DFT results

formula; space group; case; theory; remark; result
Ag2FBr; Amm2, #38; -; DFT (PBEsol); doubtful: the cell's symmetry or starting geometry may have kept it from a lower structure; density of states within about 0.2 eV of the Fermi energy 0.099 states/eV per atom
gamma-TiCu; P4/nmm; +1.5% biaxial strain in the (110) plane; DFT (LDA); -; "density of states within about 0.2 eV of the Fermi energy 0.589 states/eV per atom; average Fermi velocity 3.963 10⁵ m/s; strain energy 4.641 meV/atom"
NaAsTe2; P4/mbm; at 3 GPa; SCAN; -; density of states within about 0.2 eV of the Fermi energy 0.541 states/eV per atom
δ-WN; -; -; PBEsol+SOC; -; "density of states within about 0.2 eV of the Fermi energy 0.543 states/eV per atom; average Fermi velocity 6.457 10⁵ m/s"
CrMoN2; P-3m1, #164; +3% biaxial (0001) strain at constant perpendicular cell length; DFT (PBE); doubtful; "density of states within about 0.2 eV of the Fermi energy 0.749 states/eV per atom; average Fermi velocity 3.973 10⁵ m/s; strain energy 36.17 meV/atom; mean in-plane stress σ∥ (positive = tensile) 19.68 GPa"
BaCaNI; Pmm2, #25; -; PBEsol+D3(BJ); -; density of states within about 0.2 eV of the Fermi energy 0.115 states/eV per atom
Zr3Co3Ge2Si; P-6, #174; -; RPBE; -; "density of states within about 0.2 eV of the Fermi energy 0.677 states/eV per atom; spin polarization near EF 13.13 %; largest on-site spin moment 0.498 μ_B"
LaAuAl3; I4mm, #107; at 6 GPa; BLYP; -; density of states within about 0.2 eV of the Fermi energy 0.272 states/eV per atom
TaSi3C2Ge2; Pm; +1.6% uniaxial strain along [100]; DFT (PBEsol); -; density of states within about 0.2 eV of the Fermi energy 0.184 states/eV per atom
LaTiAl4; P6/mmm; +3% uniaxial strain along [11-20]; rev-vdW-DF2; -; "density of states within about 0.2 eV of the Fermi energy 0.667 states/eV per atom; strain energy 6.988 meV/atom; uniaxial stress (tension positive) 3.717 GPa"
Sn6Ge3Si; R3m, #160; -; DFT (PBEsol); -; density of states within about 0.2 eV of the Fermi energy 0.155 states/eV per atom
MgSiN2; P-6m2, #187; in the MgGeN2 lattice; DFT (PBEsol); doubtful; density of states within about 0.2 eV of the Fermi energy 0.047 states/eV per atom